First-principles data

* Ag2SiS3 [Cmc21], holes: HSE06 + spin-orbit coupling highest power factor normalised by the relaxation time at room temperature 7.1 ×10¹⁰ W/(m K² s), highest power factor normalised by the relaxation time at 600 K 17 ×10¹⁰ W/(m K² s), highest power factor normalised by the relaxation time at 900 K 30 ×10¹⁰ W/(m K² s)
* Sr3ScIrO6 [R-3c], holes: r2SCAN + spin-orbit coupling (remark: The holes are so heavy that they may hop rather than move in bands, which the calculation assumes) highest power factor normalised by the relaxation time at room temperature 8.6 ×10¹⁰ W/(m K² s), highest power factor normalised by the relaxation time at 600 K 7.0 ×10¹⁰ W/(m K² s), highest power factor normalised by the relaxation time at 900 K 5.5 ×10¹⁰ W/(m K² s)